* V2MoO8 (space group P-3m1): r2SCAN+rVV10 net moment 0.0 μB per atom
* Ca2FeP2 (space group Ibam): r2SCAN largest atomic moment 3.04 μB, magnetisation 0.00 T, lead of parallel spins over the best other order -28 meV per magnetic atom